compound & space group & system & method & remark & energy relative to the R3 ordering [meV atom⁻¹] \\
\hline
Al$_{3}$GaO$_{6}$ & R$\bar{3}$, rhombohedral & R$\bar{3}$ atomic arrangement with 50% mixed pairs & PBE+D3(BJ) & doubtful: it includes the strain energy of another functional's geometry & 3.193 \\
InGa$_{3}$O$_{6}$ & R$\bar{3}$, rhombohedral & R$\bar{3}$ atomic arrangement with 50% mixed pairs & SevenNet-l3i5 (machine-learned potential) & - & 7.911 \\